Simulation summary

According to PBEsol, K3RbCu2Sb2 [Pm] has an E_form of -0.27 eV per atom.

According to PET-MAD-S 1.6 (machine-learned potential), Zn2Cd2SeTe3 [Cm, #8] has an E_form of -0.62 eV per atom.

According to r2SCAN+rVV10, CuIn [P63/mmc, #194] has an E_form of 0.02 eV per atom.

At the PET-OMat-S+D3(BJ) (machine-learned potential) level, GaAl3Se8 [P1, #1] shows an E_form of -0.54 eV per atom.